Simulation summary

Crystal & Space group & System & Theory & Result & expt. \\
\hline
PdScSn & Pnma, No. 62 & - & r2SCAN meta-GGA & density 7.53 g/cm³; energy above competing phases 26 meV/atom; cohesive energy 4.65 eV/atom; states at Fermi level 0.42 per eV per atom & - \\
Ga8Li2Mg3O16 & Pm, No. 6 & without spin polarization & r2SCAN meta-GGA & formation energy -2.27 eV/atom & - \\
Bi2Nb2O9Sr & Cmc2_1, No. 36 & - & r2SCAN meta-GGA & density 7.13 g/cm³; energy above competing phases -18 meV/atom; cohesive energy 5.69 eV/atom & density 7.293 g/cm³ (orthorhombic Aurivillius, ceramic, X-ray density, XRD Rietveld refinement) \\
As4MgSi2Zn & I-4, No. 82 & (100) slab & r2SCAN meta-GGA & surface energy 0.86 J/m2 & - \\